Calculated properties

isolated slab with 6 metal-atom layers built from bulk ferroelectric Pca21 HfO₂ in the (001) orientation, polar c axis, 1×2 cell, 2 OH⁻ on the P+ face and 2 H⁺ on the P− face, 1 Mg_Hf + 1 V_O per 52 Å² cell, Mg in the outermost cation layer of the P+ face by r2SCAN+rVV10 (remark: this method missed its lab check; the doped film is only metastable with the dopants in the middle; includes a lasting rearrangement of the host with the dopants in the middle; includes a rearrangement of a face with the dopants in the middle) → segregation energy from the film's middle (negative if favorable) -0.189 eV per Mg
gaseous Y(NH2)(NEtMe)2, name: amidobis(ethylmethylamido)yttrium by binary-encounter-Bethe (BEB) theory on G0W0 levels//ωB97X-D3(BJ) (remark: not checked against measurements) → peak total electron-impact ionization cross section 32.1 Å², electron energy at the peak of the ionization cross section 72 eV
rearranged bare C54-TiSi₂(001) carrying 0.6 adsorbed S per nm², removal of one surface atom as SiS(g), A = 1.57 nm² per surface cell by RPBE//r2SCAN+rVV10 (remark: not checked against measurements; a rebuilt layer, which a real surface needn't reach; an upper bound) → removal energy (at the easiest site found, with any ligands taken from the surface) 3.40 eV
decomposition of adsorbed CH₃CH to adsorbed CH₃ and adsorbed CH on the Rh(100) surface by harmonic transition-state theory on RPBE//rev-vdW-DF2 → log10 of the forward rate constant in s⁻¹ (200 °C) 2.3, log10 of the forward rate constant in s⁻¹ (300 °C) 4.2, log10 of the forward rate constant in s⁻¹ (400 °C) 5.6, log10 of the backward rate constant in s⁻¹ (300 °C, per site at unit coverages) 0.8
amorphous InGaZnO₄ generated with a cooling rate of 270 K/ps, O atom (bonded to 1 In, 1 Ga and 2 Zn; 3.97 Å from the defect) at an O vacancy holding one H (charge -1; as H on metal; the missing O was bonded to 1 In, 1 Ga and 2 Zn; nearest metals Ga at 1.7 Å, Zn at 1.9 Å, In at 2.1 Å, Zn at 2.2 Å and Zn at 3.4 Å) by HSE06 on r2SCAN geometries (remark: such values missed their lab check; a learned potential made the glass; metals trap two of the electrons, and in HSE06 such forms are almost never as stable as charge +1) → quadrupole coupling C_Q of ¹⁷O -2.75 MHz
α-quartz SiO₂ in P3₂21, nearest-neighbor V_Si–P_Si pair, total spin moment of 1 μB in the -2 charge state and 0 μB in the -3 charge state, with a metastable structure in the -3 charge state by hybrid DFT (HSE06) (remark: one charge is never the lowest (negative U); an unsure charge correction; such values missed their lab check) → relaxation energy (charge -2, from the geometry of charge -3) 1.33 eV, relaxation energy (charge -3, from the geometry of charge -2) 2.13 eV
AlSb, point defect P_Al, 1 × 10²⁰ cm⁻³ defects in the +1 charge state, 1 unpaired electron each, excluding scattering by free carriers by r2SCAN + T-matrix and Boltzmann transport (remark: this method missed its lab check on dopants that give free carriers; the defect's scattering is probably a little low; leaves out scattering by the defect's spin or reorientation) → reduction of the lattice thermal conductivity at 300 K 60 %, added thermal resistivity at 300 K 24 m K/kW
ferroelectric t-PbZr₀.₅Ti₀.₅O₃(001) (P4mm) between (001)-oriented gold plates with no voltage across them, 16 cation planes thick, ending in (Zr,Ti)O2 below and PbO above, ordered alloy, fcc Au strained to fit the film, abrupt single-domain model, polarized away from the top interface by PBEsol with a finer k-mesh on r2SCAN+rVV10 geometries (remark: the same calculation in HSE06 missed its lab check; sensitive to the k-mesh) → electron barrier (interface that the polarization points away from) 1.94 eV, electron barrier (interface that the polarization points toward) 0.39 eV, hole barrier (interface that the polarization points away from) 0.48 eV, hole barrier (interface that the polarization points toward) 2.03 eV
bare GaAs(110) following oxygen adsorption, 26.6 × 10¹⁴ cm⁻² O added, reaction 1/2 O2(g) → O(surface), A = 1.35 nm² per surface cell by RPBE//r2SCAN+rVV10 (remark: r2SCAN+rVV10 missed its lab check on metals; a rebuilt layer, which a real surface needn't reach) → mean reaction energy (from zero up to this coverage) -1.96 eV, mean reaction energy (from 17.7 per nm² up to this coverage) -1.92 eV
alpha-Al2O3 in R-3c, La on Al's site next to Zr on Al's site, charge +2, spin 1/2, about C1 symmetry by PBEsol on HSE06 geometries → net spin on all the Al atoms -0.01 electrons, net spin on all the La atoms 0.04 electrons, net spin on all the O atoms 0.96 electrons, net spin on all the Zr atoms 0.00 electrons
reaction Ta(NH2)Cp2* → Ta(NH2)(Cp)* + (Cp)* on N-terminated ε-TaN(10-11) by RPBE//rev-vdW-DF2 → activation barrier from the adsorbed reactant 0.21 eV
reaction IrCp(CO)2* → Ir(CO)2* + (Cp)* on Ir(100) by r2SCAN+rVV10//rev-vdW-DF2 (remark: this method puts whole depositions too far uphill; an adsorbate's ring lies on the surface, and has nearly left its metal) → reaction energy (each species adsorbed separately) -0.68 eV
bare m-HfO₂(001) surface, C atom (bonded to 2 H and C, and to Hf of the surface) of intact adsorbed C2H4, at a coverage of 0.95/nm² by r2SCAN ΔSCF on r2SCAN+rVV10 geometries (remark: its lab check passed, but had no case like this; the surface is metastable, as it has a lower form; a bond of the surface opens) → core-level C 1s binding energy (from the vacuum level of the adsorbate-free surface, calibrated to one measured line) 288.71 eV
amorphous In-Ga oxide (In:Ga = 1:1), O atom (of those within 4 Å) whose 1s level changes most at an O vacancy (charge +2) by HSE06 on r2SCAN geometries (remark: such values missed their lab check; a learned potential made the glass; some sites aren't minima in HSE06; some sites include a lasting rearrangement of the glass) → size of the quadrupole coupling C_Q of ¹⁷O (mean over the 3 sites where it's bonded to 3 In) 5.08 MHz, size of the quadrupole coupling C_Q of ¹⁷O (mean over the 9 sites where it's bonded to 3 In and 1 Ga) 2.79 MHz, size of the quadrupole coupling C_Q of ¹⁷O (mean over the 3 sites where it's bonded to 4 In) 2.33 MHz, size of the quadrupole coupling C_Q of ¹⁷O (mean over the 9 sites where it's bonded to 1 In and 2 Ga) 4.72 MHz
amorphous multicomponent oxide with In, Ga and Zn cations in a mole ratio of 1:1:4, O atom (of a hydroxyl; neighbours Zn at 2.04 Å (which has 4 O), Ga at 2.07 Å (5 O), Zn at 2.31 Å (4 O); H at 0.988 Å; 0.99 Å from the defect) at interstitial H (charge -1; as a hydroxyl; nearest metals Zn at 2.4 Å, Ga at 2.6 Å, Zn at 2.6 Å, Ga at 2.7 Å and Zn at 2.8 Å) by r2SCAN ΔSCF (remark: a learned potential made the glass; the structure isn't a minimum in HSE06; it may ionize in a larger cell; metals trap two of the electrons, and in HSE06 such forms are almost never as stable as charge +1; includes a lasting rearrangement of the glass; without the cell's charged background, about 0.2 eV higher per unit of positive charge) → core-level O 1s binding-energy shift (relative to its element's mean in the defect-free film) 0.44 eV
HfSiO₄ in I4₁/amd, nearest-neighbor V_Si–P_Si pair, defect charge 0, electron spin 1/2, point symmetry ~C1 by r2SCAN on HSE06 geometries → net spin on all the Hf atoms 0.00 electrons, net spin on all the O atoms 1.00 electrons, net spin on all the P atoms 0.00 electrons, net spin on all the Si atoms 0.00 electrons
amorphous In-Ga-Zn oxide (In:Ga:Zn = 3:2:1), O atom (bonded to 1 In, 1 Ga and 1 Zn; to 1 In, 1 Ga and 2 Zn without the defect; 2.74 Å from the defect) at an O vacancy (charge +2; the missing O was bonded to 3 In; nearest metals In at 2.0 Å, In at 2.3 Å, In at 2.4 Å, Ga at 3.1 Å and Ga at 3.4 Å) by DFT (r2SCAN) (remark: such values missed their lab check; a learned potential made the glass) → quadrupole coupling C_Q of ¹⁷O 5.16 MHz, field-gradient asymmetry η 0.62
Lu-doped polar orthorhombic ZrO₂ (Pca2₁) with Lu on 6.25% of cation sites and charge-compensating vacancies on 1.56% of O sites, (001)-oriented film at +2% epitaxial strain, biaxial, one Zr₃₀Lu₂O₆₃ special quasirandom structure, uniform switching through the t-phase by DFT (PBEsol) (remark: not checked against measurements; the tetragonal structure is no minimum here, so the path may pass by others) → energy of the reversed state relative to the start, with the dopants left in place 7.3 meV per formula unit, spontaneous polarization (half the charge switched along c) 42.8 μC/cm²
amorphous multicomponent oxide with In, Ga and Zn cations in a mole ratio of 1:4:1, Ga atom (bonded to 5 O at 1.85 to 2.06 Å), sample 7, generated by quenching, no defect introduced by LAK on r2SCAN geometries (remark: such values missed their lab check; a learned potential made the glass) → quadrupole coupling C_Q of ⁷¹Ga -15.7 MHz
SiO2 on 4H-SiC(1-100), Si atom (bonded to 3 C at 1.87 to 1.99 Å; 1.9 Å from the defect's centre; 1.8 Å into the 4H-SiC from the interface) at a C vacancy (charge 0; 3.7 Å into the 4H-SiC from the interface) in a stack by HSE06 ΔSCF (remark: atoms' shifts narrowly missed their lab check; one small model of the interface; the frozen core made Si's shifts 12% too large in test molecules) → core-level Si 2p binding-energy shift (relative to the mean line inside the 4H-SiC without the defect) -0.50 eV
amorphous multicomponent oxide with In, Ga and Zn cations in a mole ratio of 2:1:1, Zn atom (bonded to 4 O; 3.48 Å from the defect) at an O vacancy (charge +2; the missing O was bonded to 2 In, 1 Ga and 1 Zn; nearest metals In at 2.1 Å, Ga at 2.4 Å, In at 2.7 Å, Zn at 2.7 Å and In at 3.5 Å) by DFT (r2SCAN) (remark: such values missed their lab check; a learned potential made the glass) → quadrupole coupling C_Q of ⁶⁷Zn -19.0 MHz, field-gradient asymmetry η 0.79
interstitial O near the interface of Al2O3 on GaN(0001), 0.0 Å into the GaN from interface 2, the N face, (000-1), of GaN against Al2O3, bonded to 3 Ga at charge +2, bonded to 3 Al at charge -2 by hybrid DFT (HSE06) (remark: one site in one model; not converged with the cell's size; its depth differs with its charge; this method missed its lab check) → effective correlation energy U (charge -1) -1.51 eV
a-In₂O₃, O atom (neighbours In at 2.01 Å (which has 6 O), In at 2.10 Å (5 O), In at 2.14 Å (6 O)), quenched sample no. 5, free of defects, convolved with a 1 eV broadening function, energies calibrated on the observed peak of ZnO by r2SCAN with a full core hole (remark: not checked against measurements; a learned potential made the glass) → peak cross-section of the O K-edge absorption (1st of 2 peaks) 0.95 Mb, peak cross-section of the O K-edge absorption (2nd of 2 peaks) 0.83 Mb
wurtzite GaN in P63mc, Zn on Ga's site next to a vacancy of N, net spin 0 μB at charge +2 and 1 μB at charge +1 by hybrid DFT (HSE06) (remark: one charge is never the lowest (negative U); such energies were too low in their lab check) → vertical emission energy if radiative (electron capture at charge +2) 1.25 eV, vertical photoionization energy (electron release from charge +1) 3.12 eV, vertical emission energy if radiative (hole capture at charge +1) 0.10 eV, vertical photoionization energy (hole release from charge +2) 1.96 eV
one-electron reduction of aqueous [Cu(C₅HF₆O₂)(H₂O)₄]⁺ to neutral [Cu(C₅HF₆O₂)(H₂O)₂] with release of 2 H₂O, ligand, in any protonation state: hexafluoroacetylacetonate by LC-ωPBE-D3(BJ)/SMD//B3LYP-D4 with no outer waters and a literature proton hydration energy (remark: the same calculation in ωB97M-V/SMD missed its lab check; the method's mean absolute error on like measurements is 0.44 V) → standard reduction potential vs SHE 0.52 V
β-Ga₂O₃, nearest-neighbor Zn_Ga–Al_Ga pair, charge 0, spin 1/2, on the Ga site with 4 O at a mean 1.84 Å and the Ga site with 6 O at a mean 2.00 Å, about C1 symmetry, nucleus: Ga with 6 O at 1.93 to 2.09 Å, 3.43 Å from the atom with the most spin by DD-PBE0 on HSE06 geometries → quadrupole coupling eQVzz/h of ⁶⁹Ga -14.3 MHz, net spin on the atom (in its Voronoi cell) -0.002 electrons
an O vacancy near the interface of Al2O3 on In-terminated InP(001), 0.1 Å into the amorphous Al2O3 from interface 1, the upper cation-terminated (001) face of InP against Al2O3, total charge 0, reaction: the O vacancy + H2 → 2 H on its cations by RPBE (remark: one path at one site in one model; the products have a lower arrangement; not checked against measurements) → energy of the final state relative to the neutral site alone and H2 in the gas 1.17 eV
NH₂OH + SiH₃(GeH₃) reaction yielding SiH₂(GeH₃)(ONH₂) + H₂ in water, pure water as a continuum only, non-dissociated solutes at 1 mol/L by ωB97M-V/SMD//B3LYP-D4 (remark: checked against only a few measurements) → Gibbs energy of reaction at 25 °C -40.8 kJ/mol, electronic energy of reaction -40.5 kJ/mol
In-Zn-O in the amorphous phase (In:Zn at. ratio 1:2), Zn atom (with a share of the trapped electrons; neighbours O at 1.90, 1.94 and 1.99 Å; nearest metal In at 2.54 Å; 2.31 Å from the defect) at interstitial H (charge -1; as a hydroxyl; nearest metals Zn at 2.3 Å, Zn at 2.5 Å, In at 2.6 Å, In at 2.6 Å and In at 2.8 Å) by HSE06 on r2SCAN geometries (remark: such values missed their lab check; a learned potential made the glass; it may ionize in a larger cell; metals trap two of the electrons, and in HSE06 such forms are almost never as stable as charge +1; includes a lasting rearrangement of the glass) → quadrupole coupling C_Q of ⁶⁷Zn -13.1 MHz, field-gradient asymmetry η 0.55
clean Ru(0001) surface, band of the symmetric C-H stretch of CH3 bonded to Al (one mode per cell) at the reacting site before the step AlMe2* → AlMe* + Me* (earlier: AlMe3 monomer dissociates at its bond to Me), A_cell = 1.0 nm² by DFT (PBEsol) (remark: such values missed their lab check in r2SCAN+rVV10; one Me had left the Al atom beforehand, which the equation doesn't show; other bonds also changed, which the equation doesn't show) → harmonic wavenumber 2945 cm-1
the gas-phase protolysis InH2(CH3) + H2 → InH3 + CH4 by transition-state theory with Eckart tunneling on PBE0-D3(BJ)//ωB97X-D3(BJ) (remark: the same calculation in ωB97M-V missed its lab check on rates) → log10 of the rate constant in cm³ molecule⁻¹ s⁻¹ (100 °C, high-pressure limit) -29.6, log10 of the rate constant in cm³ molecule⁻¹ s⁻¹ (200 °C, high-pressure limit) -26.2, log10 of the rate constant in cm³ molecule⁻¹ s⁻¹ (300 °C, high-pressure limit) -23.8, log10 of the rate constant in cm³ molecule⁻¹ s⁻¹ (400 °C, high-pressure limit) -22.1
amorphous multicomponent oxide with In, Ga and Zn cations in a mole ratio of 2:1:2, O atom (bonded to 2 In and 2 Zn; 2.66 Å from the defect) at an O vacancy holding one H (charge +1; as H on metal; the missing O was bonded to 2 In and 1 Zn; nearest metals In at 2.1 Å, Zn at 2.5 Å, Zn at 2.6 Å, In at 2.7 Å and Zn at 3.2 Å) by DFT (r2SCAN) (remark: not checked against measurements; a learned potential made the glass; without the cell's charged background, about 0.2 eV higher per unit of positive charge; with the core hole its sign may differ) → initial-state O 1s binding-energy shift (relative to its element's mean in the defect-free film) 0.07 eV, initial-state O 1s binding-energy shift (relative to the same atom without the defect) 0.23 eV